Computed values

PET-OMat-S (machine-learned potential) predicts that Pb3ZnSTe3 in R3m, rhombohedral has a Hill-averaged shear modulus GH of 4.02 GPa, an E_Hill of 11.40 GPa, an elastic stiffness constant C11 of 28.35 GPa, an elastic stiffness constant C12 of 15.82 GPa, an elastic stiffness constant C13 of 20.78 GPa and an elastic stiffness constant C33 of 52.58 GPa.